{"compound": "Zr2VN2", "space_group": "C2/m", "method": "DFT (LDA)", "mean density of states in a window of roughly ±0.2 eV centred on EF [states/eV per atom]": 0.425}
{"compound": "TiNb2Mo(110)", "space_group": "Fm-3m", "system": "slab thickness = 9.1 Å", "method": "DFT-PBEsol", "mean density of states in a window of roughly ±0.2 eV centred on EF [states/eV per atom]": 1.439}
{"compound": "CoCrP2", "space_group": "Pmc21", "method": "DFT-PBEsol", "mean density of states in a window of roughly ±0.2 eV centred on EF [states/eV per atom]": 0.572, "spin polarization around the Fermi energy [%]": -12.98, "Hill-averaged shear modulus GH [GPa]": 129.3, "polycrystalline Young's modulus (Hill) [GPa]": 321.1, "highest spin moment of any atom [μB]": 0.760, "ν_VRH": 0.241}
{"compound": "In5P2Sb3(010)", "space_group": "Immm", "system": "slab thickness = 11.5 Å", "method": "DFT-HSE06", "mean density of states in a window of roughly ±0.2 eV centred on EF [states/eV per atom]": 0.281}